compound, system, theory, remark, energy relative to the polar Pca21 film [meV per formula unit]
antipolar orthorhombic Pbca HfO2, "clamped to the polar phase's (001) plane at -1% biaxial strain, in its own lowest orientation", HSE06 on r2SCAN+rVV10 geometries, not checked against measurements, -22.1
antipolar orthorhombic Pbca Hf0.5Zr0.5O2, "clamped to the polar phase's (001) plane at +2% biaxial strain, in its own lowest orientation, one quasi-random Hf16Zr16O64 cell", DFT (LDA), not checked against measurements, -24.4
tetragonal-phase ZrO2 with space group P42/nmc, "clamped to the polar phase's (111) plane at 0% biaxial strain, in its own lowest orientation", HSE06 on r2SCAN+rVV10 geometries, the same calculation in r2SCAN+rVV10 missed its lab check, 32.5
"tetragonal (P42/nmc) phase of Hf0.5Zr0.5O2 doped with Y on 6.25% of cation sites, with 1.56% of the O sites vacant for charge compensation", "clamped to the polar phase's (001) plane at -2% biaxial strain, in its own lowest orientation, one quasi-random Hf15Zr15Y2O63 cell", DFT (PBEsol), the same calculation in r2SCAN+rVV10 missed its lab check, 7.7
"titanium-doped Hf0.5Zr0.5O2, antipolar orthorhombic phase (Pbca), dopant concentration 6.25% of cation sites", "clamped to the polar phase's (111) plane at -2% biaxial strain, in its own lowest orientation, one quasi-random Hf15Zr15Ti2O64 cell", DFT (LDA), not checked against measurements, -22.1
Ge-alloyed polar Pca2₁ Hf0.5Zr0.5O2 with Ge on 6.25% of cation sites, "clamped to the polar phase's (001) plane at -3% biaxial strain, in its own lowest orientation, one quasi-random Hf15Zr15Ge2O64 cell", r2SCAN+rVV10, not checked against measurements, -51.5
antipolar o-HfO2 (Pbca) with 3.12% Sr cation substitution compensated by 1.56% vacancies on the O sublattice, "clamped to the polar phase's (111) plane at +2% biaxial strain, in its own lowest orientation, one quasi-random Hf31SrO63 cell", HSE06 on r2SCAN+rVV10 geometries, not checked against measurements, -6.6
monoclinic (P21/c) ZrO2 with Gd on 6.25% of the cation sites and compensating vacancies on 1.56% of the O sites, "clamped to the polar phase's (001) plane at -2% biaxial strain, in its own lowest orientation, one quasi-random Zr30Gd2O63 cell", HSE06 on r2SCAN+rVV10 geometries, not checked against measurements, -31.0
"tetragonal (P42/nmc) phase of ZrO2 doped with Ca on 3.12% of cation sites, with 1.56% of the O sites vacant for charge compensation", "clamped to the polar phase's (111) plane at -2% biaxial strain, in its own lowest orientation, one quasi-random Zr31CaO63 cell", r2SCAN+rVV10, this method missed its lab check, -8.6
"tetragonal (P42/nmc) phase of ZrO2 doped with Y on 6.25% of cation sites, with 1.56% of the O sites vacant for charge compensation", "clamped to the polar phase's (001) plane at -2% biaxial strain, in its own lowest orientation, one quasi-random Zr30Y2O63 cell", r2SCAN+rVV10, this method missed its lab check, -14.3
"cerium-doped ZrO2, antipolar orthorhombic phase (Pbca), dopant concentration 6.25% of cation sites", "clamped to the polar phase's (001) plane at -2% biaxial strain, in its own lowest orientation, one quasi-random Zr30Ce2O64 cell", DFT (PBEsol), not checked against measurements, -35.2
polar orthorhombic (Pca21) ZrO2 with Al on 6.25% of the cation sites and compensating vacancies on 1.56% of the O sites, "clamped to the polar phase's (001) plane at +1% biaxial strain, in its own lowest orientation, one quasi-random Zr30Al2O63 cell", HSE06 on r2SCAN+rVV10 geometries, not checked against measurements, -4.9